Task: estimate the HSE12+SOC result for Ti2MnRh2CuGa2 (P-4m2, no. 115).
Answer: mean atomic volume 13.4 Å^3/atom